Calculated properties

compound & space group & system & functional & remark & result \\
\hline
Mg4TeSe3 & R3m & - & r²SCAN and r²SCAN+rVV10 & signs depend on the cell's orientation & r33 -0.20 pm/V \\
ZnPtIrHf & I4̄m2 & - & r2SCAN meta-GGA & - & electric field gradient (EFG) V_zz at hafnium nuclei -7.13 ×10²¹ V/m²; magnitude of e²qQ/h at the Hf site 581 MHz; highest pure quadrupole resonance frequency of hafnium 125 MHz; electric field gradient (EFG) V_zz at iridium nuclei 8.04 ×10²¹ V/m²; Ir quadrupolar asymmetry parameter η_Q 0.00 \\
AgBa₆P & P3̄1c & - & r2SCAN meta-GGA & - & Ba quadrupolar asymmetry parameter η_Q 0.22; electric field gradient (EFG) V_zz at silver nuclei 0.02 ×10²¹ V/m²; electric field gradient (EFG) V_zz at phosphorus nuclei -0.45 ×10²¹ V/m² \\
CuHgUI6 & C2 & - & r²SCAN+rVV10 & - & magnitude of e²qQ/h at the Hg site 192 MHz; highest pure quadrupole resonance frequency of mercury 96.3 MHz \\
BaFe₂P₂O₈ & P1 & - & r²SCAN+U & - & root mean square displacement (RMSD) of P along the crystallographic a axis at 298 K 0.065 Å; rms displacement of P along the b axis at 298 K 0.065 Å; u_rms,∥c(P, 298 K) 0.076 Å; root mean square displacement (RMSD) of O along the crystallographic a axis at 298 K 0.086 Å; rms displacement of O along the b axis at 298 K 0.085 Å; u_rms,∥c(O, 298 K) 0.097 Å \\
GaH₂P₃O₁₀·2H₂O & P2/c & hole carriers & HSE06+SOC & The holes are so heavy that they may hop rather than move in bands, which the calculation assumes & (PF/τ)_max (600 K) 8.3 ×10¹⁰ W/(m K² s); (PF/τ)_max (900 K) 8.5 ×10¹⁰ W/(m K² s) \\
PdLa₄N₂ & Cmcm & - & r2SCAN meta-GGA & - & ω_p 1.58 eV; RMS Fermi velocity 2.23 ×10⁵ m/s; ρ·λ 47.9 ×10⁻¹⁶ Ω m²; smallest intraband plasma frequency 1.09 eV; highest plasma frequency ω_p in any direction 2.23 eV; resistivity–mean free path product along the best axis 25.0 ×10⁻¹⁶ Ω m² \\
AuIrZr₄ & F4̄3m & 197Au Mössbauer spectrum & r2SCAN meta-GGA & - & QS(Au) 1.51 mm/s; electric field gradient (EFG) V_zz at gold nuclei 14.2 ×10²¹ V/m²; Au quadrupolar asymmetry parameter η_Q 0.00 \\
CaFeRuSi2 & I-4m2 & - & r²SCAN+SOC & - & Fe orbital magnetic moment (spin quantization axis along c) 0.054 Bohr magnetons; m_orb(Fe) for M ∥ a 0.066 Bohr magnetons \\
Be₅Te₃Se₂ & I4̄m2 & - & r2SCAN meta-GGA & - & maximum Pockels coefficient r_max 0.34 pm/V; largest EO figure of merit n³r 5.58 pm/V; max. EO figure of merit n³r/ε_r (ε_r parallel to the field) 0.68 pm/V \\
InBiBa₂S₅ & Cmc2₁ & - & HSE06+SOC & - & 900 K thermoelectric power (TEP) without doping -152 μV/K \\
Ru9Zn7Sb8 & Fm-3m & neutral Sb vacancy, site 8c at 0.25 0.25 0.25, Sb-rich & r2SCAN meta-GGA & - & unrelaxed defect formation energy 4.39 eV \\
GaPt₂Hf₂Sb & I4̄2d & - & HSE06+SOC & - & 600 K thermoelectric power (TEP) without doping -1 μV/K \\
Na4Tb3BiS8 & R-3m & - & HSE06 hybrid DFT & 4f levels left out & computed electronic band gap E_g with SOC included 2.93 eV \\
Sn₃Ti₇O₂₀ & Cmmm & - & r²SCAN+SOC & - & S_undoped(900 K) with DOS scattering -278 μV/K \\
LaCaP & I4/mmm & - & r²SCAN+rVV10 & - & highest pure quadrupole resonance frequency of lanthanum 2.57 MHz; electric field gradient (EFG) V_zz at phosphorus nuclei -0.62 ×10²¹ V/m² \\
Cu₂BaO₂ & I4₁/amd & magnesium-for-copper substitution & r²SCAN with HSE06 band edges & further charges may be stable & (+/0) thermodynamic transition level below the conduction band edge 0.02 eV \\
yttrium oxytungstate & P2₁2₁2₁ & - & r2SCAN meta-GGA & - & electron Fröhlich coupling constant 6.35 \\
magnesium chromate & Cmcm & iron-for-magnesium substitution & r²SCAN with HSE06 band edges & further charges may be stable & (2+/+) thermodynamic transition level above the valence band edge 0.23 eV \\
PbSb₂Te₄ & R3̄m & CB electrons & r²SCAN+SOC & The undoped crystal's own electrons and holes change the coefficient by 10 μV/K or more up to 10¹⁸ per cm³ at 300 K, up to 10¹⁹ at 600 K and up to 10²⁰ at 900 K, and the second set's often at heavier doping and lower temperature too. Those values, of which some even have their sign reversed, hang on the gap, and on giving electrons and holes the same relaxation time. r2SCAN can close a real gap. HSE06 gives these bands a gap of 0.12 eV & thermoelectric power (TEP) at 900 K with doping of 1e+18 per cubic centimetre 6 μV/K \\
indium fluoride & R3̄c & magnesium-for-indium substitution, at the chemical potential limit most favorable to the defect & r²SCAN with HSE06 band edges & further charges may be stable & formation energy E_f of the defect with charge 0 for a Fermi level at the top of the valence band 1.15 eV \\
CIPS (CIPS) & - & - & r²SCAN+SOC & - & intrinsic Seebeck coefficient along the direction of highest electrical conductivity at 900 K -544 μV/K; intrinsic thermopower along the second most conductive direction at 900 K -534 μV/K; intrinsic thermopower along the third most conductive direction at 900 K -1027 μV/K \\
CrGeSe₃ & P2₁/m & - & r²SCAN+SOC & - & m_orb(Cr) for M ∥ [1 0 −0.36] 0.002 Bohr magnetons; orbital moment μ_L of Cr for b-axis magnetisation -0.009 Bohr magnetons \\
Ir₃TaMg₂ & Cmmm & - & r2SCAN meta-GGA & - & Ta quadrupolar asymmetry parameter η_Q 0.07 \\
Co₂MnHf₂ & Immm & - & r²SCAN+SOC & - & m_orb(Hf) for M ∥ [0 −0.40 1] -0.018 Bohr magnetons; m_orb(Mn) for M ∥ [0 −0.40 1] 0.008 Bohr magnetons; m_orb(Mn) for M ∥ [0 1 0.19] 0.006 Bohr magnetons \\
CuAgK₂F₆ & Fm3̄m & - & r²SCAN+U & - & electric field gradient (EFG) V_zz at copper nuclei -1.87 ×10²¹ V/m²; magnitude of e²qQ/h at the Cu site 9.97 MHz; highest pure quadrupole resonance frequency of copper 4.98 MHz; electric field gradient (EFG) V_zz at fluorine nuclei 13.5 ×10²¹ V/m² \\
Ru₄MnZr₅ & P4/mmm & - & r²SCAN+SOC & - & Mn orbital magnetic moment (spin quantization axis along c) -0.001 Bohr magnetons; m_orb(Mn) for M ∥ a 0.002 Bohr magnetons \\
InFeMgO₄ & Imma & - & r²SCAN+SOC & - & orbital moment μ_L of Fe for b-axis magnetisation 0.015 Bohr magnetons; Fe orbital magnetic moment (spin quantization axis along c) 0.016 Bohr magnetons \\
monoclinic MoO₂(100) on a cubic ZnAl₂O₄(111) substrate & - & - & r²SCAN+rVV10 & - & interfacial dipole -2.22 eV \\
1T-TaSe₂/1L-phosphorene & - & - & r²SCAN+rVV10 with HSE06 band edges & this method failed a lab check: a barrier's change between two contacts, against spectra & n-type Schottky barrier height 1.189 eV; p-type Schottky barrier height 0.328 eV \\
CdMgSe₂ & P3m1 & cadmium interstitial, at the chemical potential limit most favorable to the defect & r²SCAN+rVV10 with HSE06 band edges & further charges may be stable & formation energy E_f of the defect with charge +2 for a Fermi level at the top of the valence band -1.36 eV; formation energy E_f of the defect with charge +1 for a Fermi level at the top of the valence band 0.44 eV; formation energy E_f of the defect with charge 0 for a Fermi level at the top of the valence band 2.30 eV \\
HgPd₂Cs & R3̄m & - & r2SCAN meta-GGA & - & electric field gradient (EFG) V_zz at palladium nuclei 3.92 ×10²¹ V/m² \\